First-principles data

Meep, on r2SCAN run on Sc4Te4Se (space group #12) finished: wire-grid extinction ratio at 365 nm = 19.8 dB, wire-grid transmittance at 365 nm = 69 %